DFT results

Within r2SCAN+rVV10, the reaction SiCl2(g) → SiCl2* (addition to dangling bonds; the Si atom bridges the two sites) at the two atoms of one dimer (bare Ge and bare Ge) on otherwise H-covered Si(001)-2×1 (2.36 nm² cell) is found to have a r(Si-Ge) of the shorter of the two newly formed bonds in the final state of 2.34 Å and a larger of the two new silicon–germanium bond lengths in the product structure of 2.34 Å.

Within r2SCAN+rVV10, the reaction SiCl4(g) + H* → SiCl3* + HCl(g) (exchange with a surface group; the two bonds swap partners) at a surface Ge atom on H-passivated Ge(111) (1.25 nm² slab cell) is found to have a formed Si-Ge bond length in the final state (FS) of 2.39 Å.